Crystal & Symmetry & System & Theory & Result \\
\hline
ordered Sc$_{0.5}$Al$_{0.5}$N & I4$_{1}$/amd, tetragonal & biaxially strained by -3% in the (110) plane & DFT-HSE06 & perpendicular strain ε$_{⊥}$ along the (110) normal 1.644 % \\
K$_{2}$C$_{4}$N$_{4}$IBr & C2/m, monoclinic & - & DFT-r2SCAN & bulk modulus B$_{0}$ 12 GPa \\
AuLiF$_{4}$ & I4/mcm, tetragonal & - & SevenNet-l3i5 (machine-learned potential) & lowest ω$_{opt}$(Γ) (< 0 if imaginary) -118.1 cm⁻¹ \\
HgBaSe$_{2}$ & Amm2, orthorhombic & under uniaxial strain of +1% in the [100] direction & DFT-r2SCAN & lattice parameter a 4.444 Å; lattice parameter b 11.66 Å; c 9.886 Å; ρ 6.428 g/cm³; avg. NN distance r$_{NN}$ 2.743 Å; minimum first-shell coordination distance d$_{min}$ of Se 2.482 Å \\
Rb$_{2}$PBr$_{5}$ & I4mm, tetragonal & - & PET-OMat-S (machine-learned potential) & lowest ω$_{opt}$(Γ) (< 0 if imaginary) 23.72 cm⁻¹ \\
Zn$_{2}$CdS$_{3}$ & P3m1, trigonal & - & Stillinger-Weber (force field) & atomic volume 21.4 Å3/atom \\
ordered In$_{0.2}$Al$_{0.8}$Sb & I$\bar{4}$m2, tetragonal & - & r2SCAN+D3(BJ)-ATM & static dielectric constant κ 12.3 \\
scheelite LuNbO4 & I41/a & -0.5% biaxial strain in the (001) plane & r2SCAN+D3(BJ)-ATM & average high-frequency dielectric constant 4.601; direction-averaged n(0) 2.145; birefringence (n$_{e}$ − n$_{o}$) -0.073 \\